Computed values

hexagonal ScZr₁₁ (P6/mmm) by DFT-r2SCAN -> ω_p 2.38 eV, RMS Fermi velocity 2.41 ×10⁵ m/s, interconnect figure of merit ρλ 22.9 ×10⁻¹⁶ Ω m², minimum plasma frequency 2.25 eV, largest principal plasma frequency 2.60 eV, best-axis ρλ 21.3 ×10⁻¹⁶ Ω m²
monoclinic Pt₃CuGa (C2/c) by DFT-r2SCAN -> interband part of Im ε(ω) at a photon energy of 3 eV 12, interband part of Im ε(ω) at a photon energy of 5 eV 6.6
monoclinic Ag₅Al₂F₁₂ (C2/m) by DFT-r2SCAN -> magnetic moment per atom 0.00 μB per atom
monoclinic Sr₃Co₂RhO₉ (C2) by r2SCAN+U -> elastic tensor component C46 -28.3 GPa